Calculated properties

When N2 Sc3 Tl1 (#194) is calculated with r²SCAN, the hyperbolic window width is 0.71 eV and the average interband contribution to Im(ε) in the 800–2500 nm range is 14. When Ga6 Pd1 Pt2 (#164) is calculated with r²SCAN, the volume is 17.4 Å³/atom. We ran r²SCAN on Mg2Pt3Al (Cmmm) (remark: metallic, and in good metals electrons carry most of the heat) and found that its Pugh's ratio B/G is 1.99, its longitudinal sound velocity is 4.62 km s⁻¹, its shear-wave speed cs is 2.53 km s⁻¹, its vm is 2.82 km s⁻¹, its Debye characteristic temperature is 340 K and its κL,min is 0.88 W/(m K). When Bi2 Cs3 Pu1 Te6 (#12) is calculated with r²SCAN+rVV10 shifted to the HSE06 gap, the refractive index in the long-wavelength limit is 2.69, the high-frequency dielectric constant is 7.24, the refractive index at a wavelength of 589 nm is 2.97, the long-wavelength refractive-index anisotropy is 0.217, the Δn(589 nm) is 0.336 and the direct optical absorption onset E_onset at 1 μm⁻¹ is 2.38 eV. When Ga3 Mg2 Zn4 (#2) is calculated with r²SCAN, the 3d-projected electron count per Zn site in the occupied bands is 10, the normalized first moment of the occupied Zn 3d projected density of states about EF is -8.01 eV, the 4s-projected electron count per Ga site in the occupied bands is 1.5, the normalized first moment of the occupied Ga 4s projected density of states about EF is -6.70 eV, the 4p-projected electron count per Ga site in the occupied bands is 3.2 and the normalized first moment of the occupied Ga 4p projected density of states about EF is -3.53 eV. When W3Rh5 (Cmmm) is calculated with r²SCAN, the plasma energy ħω_p is 4.53 eV, the rms electron group velocity at EF is 3.80 ×10⁵ m/s, the bulk resistivity × electron mean free path is 10.0 ×10⁻¹⁶ Ω m², the minimum plasma frequency is 4.35 eV, the highest plasma frequency ωp in any direction is 4.82 eV and the product of bulk resistivity and mean free path (ρ0λ) along the optimal axis is 9.23 ×10⁻¹⁶ Ω m². We ran r²SCAN on Al1 Nb2 Pd1 (#123) and found that its Vzz(Nb) is 5.59 ×10²¹ V/m², its EFG asymmetry (Nb) is 0.98, its magnitude of the Nb quadrupole coupling constant is 43.3 MHz, its highest pure quadrupole resonance frequency of niobium is 6.62 MHz, its Vzz(Pd) is -6.43 ×10²¹ V/m² and its EFG asymmetry (Pd) is 0.00. We ran r²SCAN+U on Ba4 O10 U3 (#5) and found that its mean net atomic charge of Ba from Bader analysis is 1.56 e, its mean net atomic charge of U from Bader analysis is 2.51 e and its mean net atomic charge of O from Bader analysis is -1.38 e. We ran r²SCAN on Ni1 Pd2 Zn3 (#123) and found that its volume is 13.2 Å³/atom. When CaNi2GeAs (I4mm) is calculated with r²SCAN (remark: metallic, and in good metals electrons carry most of the heat), the electronic heat conductivity λe at room temperature by the Wiedemann–Franz–Lorenz law is 25 W/(m K), the Pugh's ratio B/G is 2.12, the longitudinal sound velocity is 5.07 km s⁻¹, the shear-wave speed cs is 2.73 km s⁻¹, the vm is 3.05 km s⁻¹, the Debye characteristic temperature is 358 K and the κL,min is 0.91 W/(m K). We ran r²SCAN on Ba1 P2 Rh2 (#15) and found that its average atomic basin volume of barium from Bader analysis is 25.5 Å³, its average atomic basin volume of rhodium from Bader analysis is 19.0 Å³ and its average atomic basin volume of phosphorus from Bader analysis is 18.0 Å³. We ran r²SCAN+rVV10 on Gd1 Sb2 Y1 Zr2 (#107) and found that its resistivity–mean free path product along the worst axis is 91.2 ×10⁻¹⁶ Ω m². We ran HSE on C12H10O2 (#14) and found that its calculated energy band gap is 3.27 eV. When HfZrN2 (R-3m) is calculated with r²SCAN, the D(EF) with spin-orbit interaction is 0.31 per eV per atom and the cohesive energy including spin-orbit coupling is 7.21 eV atom⁻¹. When Pd8 Sb2 Si1 (#12) is calculated with r²SCAN, the imaginary dielectric function ε2 (interband only) at 3 eV is 10 and the imaginary dielectric function ε2 (interband only) at 5 eV is 7.1. We ran r²SCAN shifted to the HSE06 gap on La3TaO7 (P-1) and found that its refractive index in the long-wavelength limit is 2.03, its high-frequency dielectric constant is 4.13, its refractive index at a wavelength of 589 nm is 2.07, its long-wavelength refractive-index anisotropy is 0.022, its Δn(589 nm) is 0.023 and its Abbe number is 36. When Cu5 Pt1 Y6 (#65) is calculated with r²SCAN, the σ_abs/V for a small spherical nanoparticle in water at λ = 400–700 nm is 30 μm²/μm³ and the σ_abs/V for a small spherical nanoparticle in water at λ = 700–1350 nm is 6.2 μm²/μm³. When Mo1 Pd5 Zn4 (#123) is calculated with r²SCAN, the ΔHf is -0.45 eV atom⁻¹. We ran r²SCAN on Hf1 Nb2 (#139) and found that its ε1 at 633 nm is -5.2 and its absorptive part ε2 of the complex permittivity for 633 nm light is 19. We ran r²SCAN on Au2 Cu1 In3 Sc3 (#189) and found that its hyperbolic window width is 0.35 eV and its average interband contribution to Im(ε) in the 800–2500 nm range is 34. We ran r²SCAN on Al1 Mg1 Pd2 Sr1 (#119) and found that its magnitude of the Mg quadrupole coupling constant is 3.76 MHz, its highest pure quadrupole resonance frequency of magnesium is 1.13 MHz, its Vzz(Pd) is 5.57 ×10²¹ V/m², its EFG asymmetry (Pd) is 0.91, its magnitude of the Pd quadrupole coupling constant is 88.9 MHz and its highest pure quadrupole resonance frequency of palladium is 23.9 MHz. We ran r²SCAN+rVV10 on C9H20N2O4 (#36) and found that its calculated energy band gap is 4.14 eV. We ran r²SCAN shifted to the HSE06 gap on O8 Rb1 Ta1 V2 (#62) and found that its refractive index in the long-wavelength limit is 1.99, its high-frequency dielectric constant is 3.95, its refractive index at a wavelength of 589 nm is 2.05, its long-wavelength refractive-index anisotropy is 0.028, its Δn(589 nm) is 0.025 and its Abbe number is 21. When Pd1 Pt3 V2 (#65) is calculated with r²SCAN, the mean net atomic charge of V from Bader analysis is 1.25 e, the mean net atomic charge of Pd from Bader analysis is -0.20 e and the mean net atomic charge of Pt from Bader analysis is -0.76 e.